Q: What does optB88-vdW//rev-vdW-DF2 give for the reaction Ru(acac)2(CO)2* → Ru(acac)(CO)2* + acac* on Ru(10-15) precovered with 5.9 O per nm² (1.69 nm² cell, acac: acetylacetonate) (remark: the same calculation in rev-vdW-DF2 missed its lab check on clean surfaces' barriers; the layer rearranges into a higher form than its reference, and a lower one may exist; the search may have missed a lower arrangement of the layer; DFT didn't follow the whole path)?
A: The activation barrier from the adsorbed reactant is 1.11 eV and the energy of the transition state relative to the gas-phase reactant is -1.03 eV.